ωB97M-V//ωB97X-D3(BJ) gives the gas-phase fragmentation [RuH(PF3)3]⁺ → [RuH(PF3)2]⁺ + PF3 (remark: not checked against measurements) a dissociation energy at 0 K of 1.51 eV.